Computed values

Calculations on Pd_Ta[0] in Ta₂PdS₆ [No. 12] (relative to the pure elements, supercell of 27 atoms) with LDA (remark: doubtful: it includes the strain energy of another functional's geometry) yield a defect formation enthalpy ΔHf of 4.41 eV.

With PBE, we obtain for In_P[0] (site 2 of 2) in In₃P₂As [No. 156] (relative to the pure elements, supercell of 24 atoms) (remark: doubtful) a defect formation enthalpy ΔHf of 2.06 eV.

With PBEsol, we obtain for a neutral Sb vacancy in PbSb2O6-type SrSb2O6 [P-31m] (27-atom cell, from the pure elements) (remark: doubtful: it includes the strain energy of another functional's geometry) a defect formation enthalpy ΔHf of 13.66 eV.

Calculations on V_Ti[0] in ε-Ti₂N [No. 136] (24-atom host supercell, Ti-rich regime) with revPBE (remark: doubtful: it includes the strain energy of another functional's geometry) yield a defect formation enthalpy ΔHf of 3.46 eV.

Calculations on a neutral Si-on-Sn antisite in SnSi5C6 [P3m1] (48-atom cell, from the pure elements) with PBE (remark: doubtful: it includes the strain energy of another functional's geometry) yield a defect formation enthalpy ΔHf of -3.66 eV.

With MACE-MPA-0 (machine-learned potential), we obtain for V_O[0] (site 6 of 6) in Pb₃ZrTi₂O₉ [No. 99] (relative to the pure elements, supercell of 30 atoms) a defect formation enthalpy ΔHf of 5.29 eV.

Calculations on a neutral W-on-Mo antisite (site 1 of 2) in WMo3N4 [P-3m1] (32-atom cell, from the pure elements) with LDA yield a defect formation enthalpy ΔHf of 0.25 eV.

Calculations on V_N[0] (site 2 of 2) in δ-MoN [No. 186] (32-atom host supercell, N-rich regime) with PBE yield a defect formation enthalpy ΔHf of 1.72 eV.